r²SCAN+SOC run on ordered ZnSe0.2S0.8 (space group I-4m2, #119) finished: depth of the split-off band below the valence-band maximum = 0.15 eV, energy separation of the spin-split valence bands = 0.00 meV, magnitude of the conduction-band spin splitting = 0.00 meV
r²SCAN+SOC run on CdAlSbTe (space group R3m, #160) finished: depth of the split-off band below the valence-band maximum = 0.73 eV, energy separation of the spin-split valence bands = 0.00 meV, magnitude of the conduction-band spin splitting = 0.00 meV, spin-splitting parameter α of the conduction band = 0.16 eV Å
r²SCAN+SOC run on LaSF (space group P-6m2, #187) finished: depth of the split-off band below the valence-band maximum = 0.17 eV, energy separation of the spin-split valence bands = 0.00 meV, magnitude of the conduction-band spin splitting = 0.00 meV
r²SCAN+SOC run on ordered AgI0.25Br0.5Cl0.25 (space group I-42m, #121) finished: depth of the split-off band below the valence-band maximum = 0.21 eV, energy separation of the spin-split valence bands = 0.00 meV, valence-band spin-splitting constant = 0.09 eV Å, magnitude of the conduction-band spin splitting = 0.00 meV
r²SCAN+SOC run on Be2Si2AsP3 (space group C2) finished: depth of the split-off band below the valence-band maximum = 0.12 eV, energy separation of the spin-split valence bands = 1 meV, valence-band spin-splitting constant = 0.14 eV Å, magnitude of the conduction-band spin splitting = 0.00 meV
r²SCAN+SOC run on Na2LiPSe4 (space group I-4) finished: depth of the split-off band below the valence-band maximum = 0.22 eV, energy separation of the spin-split valence bands = 0.00 meV, valence-band spin-splitting constant = 0.06 eV Å, magnitude of the conduction-band spin splitting = 0.00 meV
r²SCAN+SOC run on cadmium thiogallate (CdGa2S4) finished: depth of the split-off band below the valence-band maximum = 0.077 eV, energy separation of the spin-split valence bands = 14 meV, valence-band spin-splitting constant = 0.16 eV Å, magnitude of the conduction-band spin splitting = 0.00 meV
r²SCAN+SOC run on BaBe2AsP (space group I4mm, #107) finished: depth of the split-off band below the valence-band maximum = 0.26 eV, energy separation of the spin-split valence bands = 0.00 meV, magnitude of the conduction-band spin splitting = 0.00 meV
r²SCAN+SOC run on CaCd2Sb2 (space group P-3m1, #164) finished: depth of the split-off band below the valence-band maximum = 0.61 eV, energy separation of the spin-split valence bands = 0.00 meV, valence-band spin-splitting constant = 0.00 eV Å, magnitude of the conduction-band spin splitting = 0.00 meV, spin-splitting parameter α of the conduction band = 0.00 eV Å
r²SCAN+SOC run on antifluorite Li2Se finished: depth of the split-off band below the valence-band maximum = 0.38 eV, energy separation of the spin-split valence bands = 0.00 meV, valence-band spin-splitting constant = 0.00 eV Å, magnitude of the conduction-band spin splitting = 0.00 meV, spin-splitting parameter α of the conduction band = 0.00 eV Å
r²SCAN+SOC run on ordered AgInTe0.5Se1.5 (space group C2, #5) finished: depth of the split-off band below the valence-band maximum = 0.32 eV, energy separation of the spin-split valence bands = 7 meV, valence-band spin-splitting constant = 0.50 eV Å, magnitude of the conduction-band spin splitting = 6 meV, spin-splitting parameter α of the conduction band = 0.54 eV Å
r²SCAN+SOC run on Ba3TeO6 (space group Fm-3m, #225) finished: depth of the split-off band below the valence-band maximum = 0.018 eV, energy separation of the spin-split valence bands = 0.00 meV, valence-band spin-splitting constant = 0.00 eV Å, magnitude of the conduction-band spin splitting = 0.00 meV, spin-splitting parameter α of the conduction band = 0.00 eV Å
r²SCAN+SOC run on BeO (space group Pm-3n, #223) finished: depth of the split-off band below the valence-band maximum = 0.014 eV, energy separation of the spin-split valence bands = 0.00 meV, valence-band spin-splitting constant = 0.00 eV Å, magnitude of the conduction-band spin splitting = 0.00 meV, spin-splitting parameter α of the conduction band = 0.00 eV Å
r²SCAN+SOC run on SrCa2SbN (space group P4/mmm, #123) finished: depth of the split-off band below the valence-band maximum = 0.27 eV, energy separation of the spin-split valence bands = 0.00 meV, valence-band spin-splitting constant = 0.00 eV Å, magnitude of the conduction-band spin splitting = 0.00 meV, spin-splitting parameter α of the conduction band = 0.00 eV Å
r²SCAN+SOC run on cubic SrTiO3 finished: depth of the split-off band below the valence-band maximum = 0.018 eV, energy separation of the spin-split valence bands = 0.00 meV, valence-band spin-splitting constant = 0.00 eV Å, conduction-band spin-orbit splitting Δ_SO = 0.029 eV, magnitude of the conduction-band spin splitting = 0.00 meV
r²SCAN+SOC run on Ca3SiO (space group Pm-3m) finished: depth of the split-off band below the valence-band maximum = 0.030 eV, energy separation of the spin-split valence bands = 0.00 meV, valence-band spin-splitting constant = 0.00 eV Å, magnitude of the conduction-band spin splitting = 0.00 meV, spin-splitting parameter α of the conduction band = 0.00 eV Å